Simulation summary

cubic ordered K0.25Na0.75F in Pm-3m / DFT-LDA (remark: doubtful: it includes the strain energy of another functional's geometry) / E_mix (ref. NaF and KF, both Fm-3m): 74.80 meV atom⁻¹